DFT results

At the PBEsol on HSE06 geometries level, the gallium–nitrogen complex (Ga_Zr–N_O) in m-zirconia (defect charge +1, S = 1/2, O position (3 × Zr, d_avg = 2.09 Å), ~C1 point symmetry) (remark: this charge is never the stable one) shows a net spin on all the Ga atoms of 0.00 electrons, a net spin on all the N atoms of 0.71 electrons, a net spin on all the O atoms of 0.28 electrons and a net spin on all the Zr atoms of 0.01 electrons.